Calculations on the reaction Cu(CF3C(O)CC(CF3)O)(hfac)* → Cu(hfac)* + CF3C(O)CC(CF3)O* on Al/Cu-terminated η2-CuAl(001) (axes b < c < a) (hfac: hexafluoroacetylacetonate) with harmonic transition-state theory on rev-vdW-DF2 (remark: this method missed its lab check on barriers; only an estimate, as no saddle converged) yield a log10 of the forward rate constant in s⁻¹ (200 °C) of 6.0, a log10 of the forward rate constant in s⁻¹ (300 °C) of 7.2, a log10 of the forward rate constant in s⁻¹ (400 °C) of 8.0 and a log10 of the backward rate constant in s⁻¹ (300 °C, per site at unit coverages) of 1.4.
With harmonic transition-state theory on rev-vdW-DF2, we obtain for the reaction Ru(CH2CHCH2)2(cod)* + O* → Ru(CH2CHCH2)(cod)* + CH2CHCH2O* on Ru(0001) precovered with 7.5 O per nm² (1.59 nm² cell, cod: 1,5-cyclooctadiene) (remark: this method missed its lab check on clean surfaces' barriers; the barrier may be too high, as the path starts above the reactants' lowest state; only an estimate, as no saddle converged; may be too fast, as any rise to the separated fragments isn't counted) a log10 of the forward rate constant in s⁻¹ (200 °C, per site at unit coverages) of -4.7, a log10 of the forward rate constant in s⁻¹ (300 °C, per site at unit coverages) of -1.6 and a log10 of the forward rate constant in s⁻¹ (400 °C, per site at unit coverages) of 0.6.